DFT results

Task: estimate the r2SCAN result for an O atom (bonded to 1 In and 3 Zn; 3.06 Å from the defect) at interstitial H (charge +1; as a hydroxyl; nearest metals Zn at 2.2 Å, Zn at 2.3 Å, Zn at 2.4 Å, In at 2.8 Å and In at 2.9 Å) in amorphous oxide with a metal composition of In:Ga:Zn = 5:1:6 (remark: not checked against measurements; a learned potential made the glass; without the cell's charged background, about 0.2 eV higher per unit of positive charge; with the core hole its sign may differ).
Answer: O 1s XPS binding energy shift (initial-state approximation) referenced to the mean of all O sites in the defect-free film 0.14 eV and initial-state O 1s core-level binding energy shift relative to the same atom in the defect-free structure 0.10 eV

Task: estimate the r²SCAN-D4//ωB97X-D3(BJ) result for gaseous VOBr⁻ (quartet, anion of: bromooxovanadium) (remark: the doublet is spin-contaminated, so the true gap may differ much).
Answer: change in electronic energy from quartet to doublet 0.59 eV

Q: What does scalar-relativistic MP2 give for a single gas-phase pair of neutral Zr and Sn atoms (lowest electronic state found, relative to the separated-atom limit) (remark: not checked against measurements)?
A: The energy relative to the separated atoms at R = 1.6 Å is 20.84 eV, the energy relative to the separated atoms at R = 2 Å is 2.327 eV, the energy relative to the separated atoms at R = 2.2 Å is -0.438 eV and the energy relative to the separated atoms at R = 2.4 Å is -1.322 eV.

Q: What does r²SCAN+rVV10 give for brookite SnO2 (stress-free, space group Pbca) (remark: not checked against measurements; the brookite cell's phonons weren't tested)?
A: The avg. bond distance for Sn is 2.060 angstrom and the CN_eff(Sn) is 6.

Task: estimate the r2SCAN result for Sb-doped Si (Fd-3m, 3.9×10²⁰ cm⁻³, 0.781 at.% substitutional Sb) (periodically repeated neutral dopants, lattice constants fixed at the undoped r2SCAN values) (remark: not checked against measurements).
Answer: SOC-induced change in E$_{F}$ − E$_{CBM}$ (undoped host, rigid-band approximation, same electron concentration) 0.000 eV

Q: What does r²SCAN+rVV10 give for polar orthorhombic (Pca2_1) ZrO$_{2}$, Y on 6.25% of cation sites, compensating O vacancies on 1.56% of O sites, uncompensated O vacancies on 3.12% of O sites (no applied stress, Zr$_{30}$Y$_{2}$O$_{61}$ quasirandom supercell (one configuration), homogeneous reversal via polar-spacer layer interchange) (remark: not checked against measurements; an electronic state is unsure)?
A: The energy of the polarization-reversed state with respect to the starting state, for a fixed dopant arrangement is 13.7 meV per formula unit and the c-axis spontaneous polarization, half the polarization change on switching is 51.0 μC cm⁻².

Q: What does harmonic transition-state theory on r²SCAN+rVV10//rev-vdW-DF2 give for the surface reaction NH$_{3}$* + I* ⟶ NH$_{2}$* + HI* on the Rh(111) slab (remark: the same calculation in rev-vdW-DF2 missed its lab check on barriers; only an estimate, as no saddle converged; the slab's lower magnetic state isn't used)?
A: The 200 °C forward rate constant per site at unit coverages, log10(k/s⁻¹) is -14.4, the 300 °C forward rate constant per site at unit coverages, log10(k/s⁻¹) is -9.5, the 400 °C forward rate constant per site at unit coverages, log10(k/s⁻¹) is -6.1 and the log10 of the backward rate constant in site⁻¹ s⁻¹ at 300 °C and unit coverages is 9.3.

Task: estimate the HSE06 (partly with r²SCAN force constants) + T-matrix and Boltzmann transport result for C on O's site in alpha-Al2O3 (R-3c) (charge +4, C relaxed off the site, like an interstitial beside a vacancy, no free-carrier scattering, 1e20 defects/cm³, averaged over directions) (remark: the same calculation in r2SCAN missed its lab check on dopants that give free carriers; the defect's scattering is probably a little low).
Answer: phonon thermal conductivity degradation (T = 300 K) 35 % and increase in inverse thermal conductivity at room temperature 14 m K/kW

Task: estimate the LAK ΔSCF on r²SCAN geometries result for an O atom (of a hydroxyl; neighbours Zn at 2.06 Å (which has 5 O), In at 2.17 Å (6 O), In at 2.39 Å (5 O); H at 1.015 Å; 1.01 Å from the defect) at interstitial H (charge -1; as a hydroxyl; nearest metals Zn at 2.4 Å, In at 2.6 Å, In at 2.7 Å, In at 2.7 Å and In at 2.8 Å) in amorphous oxide with a metal composition of In:Ga:Zn = 5:1:3 (remark: a learned potential made the glass; it may ionize in a larger cell; metals trap two of the electrons, and in HSE06 such forms are almost never as stable as charge +1; without the cell's charged background, about 0.2 eV higher per unit of positive charge).
Answer: O 1s XPS binding energy shift vs. the mean over O atoms in the defect-free film 0.35 eV

Q: What does r2SCAN give for an O atom (bonded to 3 In; 2.06 Å from the defect) at interstitial H (charge +1; as a hydroxyl; nearest metals Zn at 2.4 Å, In at 2.5 Å, Zn at 2.5 Å, In at 2.6 Å and In at 2.6 Å) in amorphous In-Ga-Zn oxide (In:Ga:Zn = 4:2:3) (remark: not checked against measurements; a learned potential made the glass; without the cell's charged background, about 0.2 eV higher per unit of positive charge; with the core hole its sign may differ)?
A: The O 1s XPS binding energy shift (initial-state approximation) referenced to the mean of all O sites in the defect-free film is 0.14 eV and the initial-state O 1s core-level binding energy shift relative to the same atom in the defect-free structure is 0.30 eV.

Q: What does PBEsol ΔSCF on r²SCAN+rVV10 geometries give for a C atom (bonded to 3 C) of intact adsorbed benzaldehyde on Mo(110)-(2×1)-O (θ = 1/2, 3-fold hollow sites) (coverage 0.89 × 10¹⁴ cm⁻²) (remark: its lab check passed, but had no case like this)?
A: The C 1s binding energy (referenced to the Fermi level, calibrated to one measured line) is 284.19 eV.

Q: What does LAK on r²SCAN geometries give for the nearest metal to an H on metal at interstitial H (charge -1) in amorphous In-Ga-Zn oxide (In:Ga:Zn = 3:1:1) (remark: such values missed their lab check, which had only other elements; a learned potential made the glass; most sites include a lasting rearrangement of the glass; most sites probably have a lower form)?
A: The mean absolute nuclear quadrupole coupling constant C_Q of indium-115 across 10 sites where that atom is indium is 285 MHz, the min. absolute ¹¹⁵In QCC (C_Q, 10 In sites) is 165 MHz, the upper end of the range of ¹¹⁵In C_Q magnitudes at 10 indium sites is 428 MHz, the 1σ variation over 10 In sites in the unsigned ¹¹⁵In NMR quadrupolar coupling C_Q is 80 MHz, the size of the quadrupole coupling C_Q of ¹¹⁵In (mean over the 3 sites where it's bonded to 4 O and 1 H) is 301 MHz and the size of the quadrupole coupling C_Q of ¹¹⁵In (mean over the 7 sites where it's bonded to 5 O and 1 H) is 278 MHz.